a (100)-oriented alpha-YSF surface (space group P4/nmm) (t_film = 14.9 Å) was studied in PBEsol, where its surface energy γ equals 0.86 J/m².

Within PBEsol, a (101)-oriented HgS surface (space group P42/mnm) (t_film = 14.4 Å) is found to have a surface energy γ of 0.20 J/m².

a (110)-oriented RuFeIr4 surface (space group Pmmm) (t_film = 8.7 Å) was studied in PBEsol, where its surface energy γ equals 2.66 J/m².

Within PBEsol, a (100)-oriented TiTa2W2Mo4 surface (space group C2/m) (t_film = 6.4 Å) is found to have a surface energy γ of 3.47 J/m².

a (110)-oriented SrCa2Au surface (space group P4mm) (t_film = 8.0 Å) was studied in LDA (remark: doubtful: it includes the strain energy of another functional's geometry), where its surface energy γ equals 0.74 J/m².

a (11-20)-oriented MgVN2 surface (space group R-3m) (t_film = 8.7 Å) was studied in r2SCAN+D3(BJ)-ATM (remark: doubtful: it includes the strain energy of another functional's geometry), where its surface energy γ equals 2.37 J/m².

a (100)-oriented KSnH surface (space group Ama2) (t_film = 11.7 Å) was studied in LDA (remark: doubtful: it includes the strain energy of another functional's geometry), where its surface energy γ equals 0.44 J/m².

a (11-20)-oriented SrMgCu2Ga2 surface (space group P-3m1) (t_film = 6.4 Å) was studied in PET-MAD-S 1.6 (machine-learned potential), where its surface energy γ equals 1.02 J/m².